Formula	Symmetry	System	Theory	Remark	Result
diamond cubic Si	Fd-3m	O at an interstitial site paired with a substitutional S atom, spin magnetic moments of 0 and 1 μB in charge states +2 and +1, respectively	HISS	other motions may carry the capture; the carrier moves to other atoms on the way, and a lower barrier may exist; such barriers missed their lab check, and real ones can be far lower	Marcus barrier height for electron trapping at the defect with charge +2 0.24 eV
amorphous InGaZnO4 network	-	one Kr atom, site of lowest insertion energy in one supercell, nearest atom of the unperturbed glass 1.67 Å from its center, tightest contact Kr–O 2.75 Å	r²SCAN+rVV10	not checked against measurements; a learned potential made the glass; bonds of the glass change; the energy may include a settling of the glass	solution energy E_sol (gas-phase reference, negative = bound) 1.59 eV; ΔZPE of dissolution 0.03 eV
Mg3CdTe4	P-43m	Ta on Cd's site, an ordered alloy	r²SCAN+rVV10 with HSE06 band edges	a charge may not be stable	highest stable charge state 3 e
CdTe (F-43m) with Sb on 3.12% of the Te sites (4.5×10²⁰ cm⁻³)	-	periodic array of neutral dopants, at the undoped r2SCAN+rVV10 lattice, no spin-orbit coupling	HSE06 on r²SCAN geometries	not checked against measurements	doping-induced shift of the lowest sublevel of the split valence band edge -0.357 eV; spectral weight of the lowest VBM-derived level 17 %; doping shift ΔEv of the second-lowest-energy component of the split VB edge 0.167 eV; spectral weight of the second-lowest sublevel of the split valence band edge 82 %